HSE06@PBE gives an atomically thin sheet of Bi1 La1 O1 S2 (biaxially strained in plane by +2%) an ionization energy of 5.69 eV.
DFT (PBE) predicts that a sheet of In4TeSeS2 (+2% uniaxial strain in its plane, at right angles to a shortest lattice vector, other dimensions held) (remark: doubtful) has an ionization energy of 5.94 eV.
HSE06 hybrid DFT predicts that an atomically thin sheet of In1 Sb1 Se2 Te1 (remark: doubtful) has an ionization energy of 5.93 eV.
PBE+D3(BJ) gives a sheet of Bi2Se2Te (-1.5% biaxial strain in its plane) an ionization energy of 5.81 eV.
r2SCAN meta-GGA gives an atomically thin sheet of S1 Se1 Sn1 (using the PtSSe cell parameters) (remark: doubtful) an ionization energy of 6.22 eV.
PBEsol+SOC predicts that an atomically thin sheet of S8 Sn1 Ti2 Zr1 has an ionization energy of 6.15 eV.
WC gives an atomically thin sheet of Sb2 Se1 Te2 (biaxially strained in plane by +1%) (remark: doubtful) an ionization energy of 4.95 eV.
DFT (PBE) predicts that an atomically thin sheet of dibismuth tritelluride (biaxially strained in plane by +1%) has an ionization energy of 5.49 eV.
DFT (PBEsol) gives an atomically thin sheet of stannic sulfide (using the PtS<sub>2</sub> cell parameters) an ionization energy of 6.52 eV.
DFT (PBEsol) predicts that an atomically thin sheet of Br4 Hg1 Pb1 (using the CdHgBr<sub>4</sub> cell parameters) has an ionization energy of 6.50 eV.
SCAN gives an atomically thin sheet of indium(II) telluride an ionization energy of 5.62 eV.
DFT (PBEsol) predicts that an atomically thin sheet of plumbous oxide (using the SnO cell parameters) has an ionization energy of 4.88 eV.
r2SCAN meta-GGA predicts that a sheet of Sc2BiSbSe4Te2 (+2% biaxial strain in its plane) (remark: doubtful) has an ionization energy of 4.86 eV.
DFT (PBEsol) predicts that an atomically thin sheet of Sc2 Se2 Te1 (biaxially strained in plane by +1.2%) has an ionization energy of 5.71 eV.
DFT (PBEsol) gives a sheet of GeBiSbTe4 (remark: doubtful) an ionization energy of 5.13 eV.
DFT (PBE) predicts that an atomically thin sheet of Mo2 Se3 Te1 (remark: doubtful) has an ionization energy of 5.40 eV.
LAK predicts that an atomically thin sheet of Bi1 Sb3 Te6 (biaxially strained in plane by +1.5%) has an ionization energy of 5.07 eV.
HSE06@PBE gives an atomically thin sheet of Mo1 S1 Se1 an ionization energy of 5.69 eV.
DFT (PBE) gives an atomically thin sheet of Mo1 Se4 W1 an ionization energy of 5.15 eV.
HSE06@PBE gives an atomically thin sheet of hafnium(IV) sulfide (biaxially strained in plane by +1.5%) an ionization energy of 7.08 eV.
r2SCAN meta-GGA gives an atomically thin sheet of copper dichloride (remark: doubtful) an ionization energy of 7.09 eV.
PBE+SOC gives an atomically thin sheet of germanium(II) selenide an ionization energy of 4.18 eV.
DFT (PBEsol) predicts that an atomically thin sheet of Sc2 Se1 Te2 (uniaxial strain ε<sub>yy</sub> = +1.2%, y in-plane and ⊥ shortest lattice vector) (remark: doubtful) has an ionization energy of 5.32 eV.
HSE06 hybrid DFT gives a sheet of HfSnS2Se2 an ionization energy of 6.54 eV.